Simulation summary

Crystal	Space group	Theory	Density of states at the Fermi energy [per eV per atom]
BaAu2Si	I-42d	r2SCAN	0.083
Sr3Pt7Ag2	R-3m, rhombohedral	r2SCAN	0.50
Sc4GaSiC2	P-6m2, hexagonal	r2SCAN	0.28
MgPt6Cu	Fm-3m, cubic	r2SCAN	0.78
Sc5GaSb2	I4/mcm, tetragonal	r2SCAN	0.59
Hf2Cr3Al	R-3m, rhombohedral	r2SCAN	0.80
Sr2Pt4ZnAs3	P-4m2, tetragonal	r2SCAN	0.43
Ba12Au5O2	C2/m	r2SCAN	0.73
SrMg2Au2	I4/mmm, tetragonal	r2SCAN	0.51
Sc3Sn2	P4/mbm, tetragonal	r2SCAN	0.96
Sc6AlTe2	P-62m, hexagonal	r2SCAN	0.75
La3TiIn12	P4/mmm	r2SCAN	0.51